First-principles data

With mBJ, we obtain for the neutral V$_{Lu}$ defect in lutetium aluminum oxide LuAl$_3$O$_6$ in #146 (40-atom simulation cell) a net spin magnetisation per cell of 3 μB and a largest single-site spin moment (m$_{max}$) of 0.704 μB.